Q: What does r²SCAN give for orthorhombic Tl2P2S6 (Immm, orthorhombic) (temperature: 600, carriers: holes, doping: 19)?
A: The AMSET hole mobility along the second-best axis at 600 K is 1 cm²/Vs, the fraction of hole scattering due to polar phonons in the pure crystal at 600 K is 98 %, the hole POP scattering rate at 600 K (undoped crystal) is 990.9 per ps, the AMSET-calculated mobility at 600 K for a hole concentration of 10¹⁹ cm⁻³ is 1 cm²/Vs, the AMSET electrical conductivity at 600 K for a hole concentration of 10¹⁹ cm⁻³ is 1 S/cm and the maximum p-type power factor along the best axis at 600 K from AMSET is 6.6 μW/(cm K²).